Computed values

Ni(PF$_3$)$_3$ adsorbed on the Si-precovered (13.0 nm⁻²), Ni/Si-terminated (111) surface of NiSi, lateral cell area: 1.54 nm² / RPBE//rev-vdW-DF2 (remark: the same calculation in rev-vdW-DF2 missed its lab check on clean surfaces; the search may have missed a lower arrangement of the layer) / formation energy (reference phases: Ni(s), HF(g), PH$_3$(g), H$_2$(g)): -4.25 eV / shift in adsorption energy vs. the clean surface (positive if weaker): 0.16 eV
the reaction AlH(N(CH3)2)2* → Al(N(CH3)2)2* + H* on Al/Ni-terminated NiAl(110) / rev-vdW-DF2 / length of the breaking Al-H bond in the transition state: 2.52 Å / imaginary frequency of the transition state (magnitude, rigid slab): 545 cm-1 / net Bader charge on the adsorbate in the activated complex: 0.01 e / change in forward activation energy on including zero-point energy: -0.10 eV
reaction Ti(C2H4)CpCl2* → TiCpCl2* + C2H4* on Al-terminated Al3Ti(110) / rev-vdW-DF2 (remark: this method puts whole depositions too far uphill) / reaction energy for separately adsorbed reactants and products: -0.57 eV
reaction AlH2(Cp)* → AlH(Cp)* + H* on Al-terminated θ-CuAl2(001) / r2SCAN+rVV10//rev-vdW-DF2 (remark: the same calculation in rev-vdW-DF2 missed its lab check; the saddle is mainly another motion than the bond's breaking) / transition-state energy relative to the adsorbed reactant: 0.71 eV / E$_{TS}$ relative to the gas-phase reactant: -1.31 eV
isolated neutral Br–Pb diatomic system, lowest-lying state found, taken as positive with the positive pole at Pb / scalar-relativistic r2SCAN / dipole moment at R = 0.35 Å: -3.38 D / dipole moment at R = 0.4 Å: -2.01 D / dipole moment at R = 0.45 Å: 1.61 D / dipole moment at R = 0.5 Å: 2.68 D / dipole moment at R = 0.6 Å: -0.94 D / dipole moment at R = 0.7 Å: -2.68 D
hydroxylated wurtzite ZnO(0001) (5.6 bridging OH/nm²), Ga atom (in C2H6GaO; bonded to O and C, and to 2 O of the surface) of the adsorbed product of the step O-GaEt2* + H2O → O-GaEt(OH)* + C2H6 (earlier: GaEt3 binds at O-H and loses Et as C2H6), areal coverage of 0.92 per square nanometer / r2SCAN+rVV10 (remark: the slab has an unscreened polarization field; the product may have lower forms) / length of the Ga–O bond: 1.91 Å / length of the Ga–C bond: 1.96 Å / smallest r(Ga–O) to a substrate atom: 1.81 Å / longest Ga–O bond length to the surface: 1.95 Å / vertical distance above the highest heavy atom of the adsorbate-free surface: 1.3 Å
aqueous Si–N bond cleavage by F⁻ at a SiF-NH corner site of the Si$_4$(NH)$_6$ cage model of silicon nitride (other corners H-terminated), extra explicit waters: 3, etchant: 1 M, mechanism: associative / ωB97M-V/SMD//B3LYP-D4 (remark: this method missed its lab check) / electronic energy of the pre-reaction complex with respect to the separated reactants: -47.0 kJ mol⁻¹ / TS1 electronic energy relative to the free reactants (Si-F bond forms): -19.7 kJ mol⁻¹ / electronic energy of the first intermediate (adduct) relative to the separated reactants: -55.1 kJ mol⁻¹ / electronic energy change from the isolated reactants to transition state 2 (hydrogen transfer): -24.9 kJ mol⁻¹ / electronic energy of the second intermediate (adduct) relative to the isolated reactants: -35.1 kJ mol⁻¹ / E$_{elec}$(TS3, Si–N cleavage) − ΣE_elec(isolated reactants): -31.0 kJ mol⁻¹
hafnium disilicide [Cmcm, No. 63], off-center Cl_Hf / RPBE (remark: not checked against measurements) / E$_f$ − E$_f$,min for Cl sites, Hf-rich limit bounded by zero native defect formation energy: 2.91 eV / E$_f$ − E$_f$,min for Cl sites, Si-rich limit bounded by zero native defect formation energy: 0.34 eV / defect formation energy relative to the lowest-energy Cl site, with chemical potentials halfway between their extremes: 1.63 eV
the gas-phase dissociation ZrCl2(NEtMe)⁺ (rearranged) → ZrCl2 + NEtMe⁺ (rearranged) / ωB97M-V//ωB97X-D3(BJ) (remark: not checked against measurements) / dissociation energy at 0 K: 2.68 eV
gaseous RhCp(CO)(NMe3), name: carbonyl(cyclopentadienyl)(trimethylamine)rhodium / ωB97M-V without VV10//ωB97X-D3(BJ) / net dipole moment: 4.12 D
indium phosphide, V$_\text{P}$ defect, total magnetic moment 1 μB for q = 0 and 0 μB for q = -1 / DD-r2SCAN (remark: one charge is never the lowest (negative U); from an extrapolated curve; such barriers missed their lab check, and real ones can be far lower) / E$_b$,p (classical, CC diagram, q = -1 before capture): 0.44 eV
amorphous In-Ga-Zn oxide (In:Ga:Zn = 1:1:2), Zn atom (bonded to 4 O at 1.89 to 2.01 Å), defect-free, quenched sample 3 / HSE06 on r2SCAN geometries (remark: such values missed their lab check; a learned potential made the glass) / nuclear quadrupole coupling constant C_Q of ⁶⁷Zn: 18.7 MHz
bare Ru(0001), reaction [C5H7O2]* + Ru(PhEt)(Et-chd) → [C5H7O2]Ru(PhEt)* + Et-chd (Ru(PhEt)(Et-chd) = (1-ethyl-1,4-cyclohexadiene)(ethylbenzene)ruthenium) at a full inhibitor layer of acetylacetone (enol) (bound by Hacac → C5H7O2* + ½ H2; 2.5 per nm²), 1.57 nm² cell, gas at 10 Pa / transition-state theory on rev-vdW-DF2//r2SCAN+rVV10 (remark: not checked against measurements; from a constrained structure, not a true saddle; the constraint may raise the top; the true top may be higher; with estimated vibrations) / common logarithm of the net per-site reaction rate in s⁻¹ at 150 °C, competition from other reactions ignored: -22.2 / common logarithm of the net per-site reaction rate in s⁻¹ at 250 °C, competition from other reactions ignored: -18.0 / common logarithm of the net per-site reaction rate in s⁻¹ at 350 °C, competition from other reactions ignored: -15.2
aluminum nitride, Ir$_\text{Al}$ defect / r2SCAN / Ir–N nearest-neighbour bond length for charge -4: 2.14 Å / magnitude of the Ir displacement from its lattice site for defect charge -4: 0.59 Å
gas-phase dissociative electron attachment e⁻ + EtC≡CEt → CH3CHCCCH2CH3 + H⁻, parent molecule: 3-hexyne / r2SCAN-D4//ωB97X-D3(BJ) (remark: not checked against measurements) / thermodynamic energy threshold E$_{thr}$ at 0 K: 2.69 eV
gas-phase reaction Hf(NMe2)3(OAc) → Hf(NMe2)3 + OAc / a collision-limit estimate on ωB97M-V//PBE0-D3(BJ) (remark: not checked against measurements; the functionals disagree widely) / log10 of an upper bound on the high-pressure rate constant in s⁻¹ at 200 °C: -44.1 / log10 of an upper bound on the high-pressure rate constant in s⁻¹ at 300 °C: -32.9 / log10 of an upper bound on the high-pressure rate constant in s⁻¹ at 400 °C: -25.1
a-In-Ga-O (cation ratio In:Ga = 1:1), O atom (bonded to 2 In and 1 Ga; 3.80 Å from the defect) at an O vacancy (charge +2; the missing O was bonded to 3 In and 1 Ga; nearest metals In at 2.2 Å, Ga at 2.3 Å, In at 2.5 Å, In at 2.6 Å and Ga at 3.8 Å) / LAK on r2SCAN geometries (remark: such values missed their lab check; a learned potential made the glass; the sign means little, as η is near 1) / ¹⁷O C_Q: 5.60 MHz
a shorted capacitor of polar (Pca21) Hf0.5Zr0.5O2 (001) between Mo(110) electrodes, 8 cation planes thick, ordered alloy, bcc Mo strained to fit the film, abrupt single-domain model, polarization counted from cubic fluorite, polarized from bottom to top, with one O vacancy between cation planes 5 and 6 from the bottom, on a site that is fourfold in the bulk, one per 79 Å², neutral cell, planes counted from the interface that the polarization points away from / r2SCAN+rVV10 (remark: not checked against measurements) / average Bader charge of the cations in cation plane 7: 2.66 e / average Bader charge of the cations in cation plane 8: 2.27 e
Cd2 Cs5 Tl11 [Amm2, No. 38], relaxed using the r2SCAN functional, a the shortest axis and b the longest / PBEsol / mean Fermi velocity v$_F$: 5.91 ×10⁵ m/s
the reaction AlH2Cl* → AlHCl* + H* on Al-terminated γ-TiAl(110) / r2SCAN+rVV10//rev-vdW-DF2 (remark: the same calculation in rev-vdW-DF2 missed its lab check; the slab's lower magnetic state isn't used) / E$_{TS}$ relative to the gas-phase reactant: -2.22 eV
melt-quenched amorphous InGaZnO$_4$ (quench rate 3 K/ps), Zn atom (bonded to 4 O; to 5 O without the defect; 2.57 Å from the defect) at interstitial H (charge -1; as a hydroxyl; nearest metals Ga at 2.3 Å, Zn at 2.5 Å, Zn at 2.6 Å, In at 3.0 Å and Zn at 3.1 Å) / r2SCAN (remark: not checked against measurements; a learned potential made the glass; it may ionize in a larger cell; metals trap two of the electrons, and in HSE06 such forms are almost never as stable as charge +1; without the cell's charged background, about 0.2 eV higher per unit of positive charge; with the core hole its sign may differ) / ΔE$_B$(Zn 1s, initial state) with respect to the pristine-film Zn average: -0.27 eV / Zn 1s BE shift (initial state only, same atom, defective minus pristine): -0.11 eV
the gas-phase reaction MoCl4(PMe3)2 → MoCl3(PMe3)2 + Cl / a collision-limit estimate on r2SCAN-D4//PBE0-D3(BJ) (remark: not checked against measurements) / log10 of an upper bound on the high-pressure rate constant in s⁻¹ at 200 °C: -19.3 / log10 of an upper bound on the high-pressure rate constant in s⁻¹ at 300 °C: -13.0 / log10 of an upper bound on the high-pressure rate constant in s⁻¹ at 400 °C: -8.6
4H-SiC(0001), with one OH on each top Si atom, surface O atom (bonded to H and Si, and to Al of the adsorbate; donating an H bond to O; 0.1 Å above the adsorbate-free surface's top heavy atom) beside intact adsorbed AlEt3, coverage 1.02 per nm² / r2SCAN ΔSCF on r2SCAN+rVV10 geometries (remark: its lab check passed, but had no case like this; an idealized termination) / O 1s core-level binding energy (CLBE, from the surface's pre-adsorption vacuum level, aligned to one measured peak): 537.27 eV
ordinary-density a-SiO$_2$ constructed with a bond-switching algorithm, reaction Si-O + NH3 → Si-NH2 + H-O of one molecule with one Si-O bond, transition state for attack on a representative 1.62 Å Si–O bond, attacked Si coordinated by 4 O, leaving O by 2 Si at 157° to that bond / r2SCAN+rVV10 (remark: the glass is a bond-switching model) / imaginary normal-mode frequency with the remainder of the glass matrix immobilized: 303 cm-1 / Si–O distance for the scissile bond (attacked to departing atom): 2.54 Å / interatomic distance from the attacked Si center to the N of the reacting molecule: 1.81 Å / distance between the N of the molecule and the transferred H: 1.13 Å / separation between the departing oxygen and the hydrogen being transferred: 1.40 Å
AlCl3 adsorbed on chlorinated α-Al2O3(0001), with 5.1 terminal Cl and 5.1 bridging OH per nm², coverage 0.73 per nm², intact / HSE06-D3//r2SCAN+rVV10 (remark: not checked against measurements; counts from the monomer, though the vapour can be largely dimers) / adsorption energy (negative if bound): -0.87 eV
antipolar orthorhombic Pbca ZrO$_2$, epitaxial constraint: polar phase (111), biaxial strain +3%, orientation chosen by lowest energy for this phase / r2SCAN+rVV10 / mean net Bader charge of Zr: 2.69 e / mean net Bader charge of O: -1.35 e
a-In-Zn-O (cation ratio In:Zn = 1:5), Zn atom (bonded to 4 O; 3.08 Å from the defect) at an O vacancy (charge 0; the missing O was bonded to 1 In and 3 Zn; nearest metals Zn at 1.6 Å, Zn at 1.7 Å, In at 2.2 Å, Zn at 2.6 Å and Zn at 3.1 Å) / LAK on r2SCAN geometries (remark: such values missed their lab check; a learned potential made the glass) / nuclear quadrupole coupling constant C_Q of ⁶⁷Zn: 19.5 MHz
the reaction cyclo[CCHCH(O)CHCHCH]* → cyclo[CCCH(O)CHCHCH]* + H* on Mo(110) / harmonic transition-state theory on rev-vdW-DF2 (remark: this method missed its lab check on barriers) / log₁₀ of the forward rate constant k$_f$ (s⁻¹) at 200 °C: 2.7 / log₁₀ of the forward rate constant k$_f$ (s⁻¹) at 300 °C: 4.6 / log₁₀ of the forward rate constant k$_f$ (s⁻¹) at 400 °C: 5.9 / log10 of the reverse rate constant in s⁻¹ at 300 °C, per site at unit coverages: 2.9
CsCl-type OsAl / r2SCAN (remark: not checked against measurements) / electron-phonon coupling strength λ: 0.455 / λ$_{tr}$: 0.439 / logarithmic average phonon frequency ω$_{log}$: 15.1 meV
amorphous In2O3, O atom (bonded to 4 In at 2.10 to 2.32 Å) (the lower in coupling of 2 such), defect-free, quenched sample 3 / r2SCAN (remark: such values missed their lab check; a learned potential made the glass) / ¹⁷O C_Q: -2.50 MHz / η$_Q$: 0.36
rutile TiO$_2$ with 1 Ti replaced by Sc and 1 by V in a supercell of 8 formula units, most stable configuration found, cell and ions fully relaxed, P1 symmetry, ideal rutile axes (a ≤ b) / r2SCAN+rVV10 (remark: this method missed its lab check; the cell is polar, so this may be a frozen ferroelectric's response; undoped rutile TiO2 comes out much too soft) / soft-mode frequency (E ∥ a): 100 cm-1 / polar soft-mode frequency ω$_{SM}$ along b: 116 cm-1 / soft-mode frequency along the c axis: 132 cm-1 / ratio of the soft-mode dielectric strength to the ionic permittivity along a: 0.18 / relative contribution of the soft mode to the lattice dielectric constant along b: 0.12 / c-axis soft-mode contribution normalized to the c-axis ionic dielectric constant: 0.12
amorphous In-Ga-Zn-O (In:Ga:Zn = 3:1:1), Ga atom (bonded to 5 O; 3.71 Å from the defect) at an O vacancy holding two H (charge +2; as one H on metal and a hydroxyl; the missing O was bonded to 3 In; nearest metals In at 1.8 Å, In at 2.5 Å, In at 2.7 Å, Zn at 3.3 Å and In at 3.5 Å) / LAK on r2SCAN geometries (remark: such values missed their lab check; a learned potential made the glass) / ⁷¹Ga quadrupole coupling C_Q (eQV_zz/h): 12.5 MHz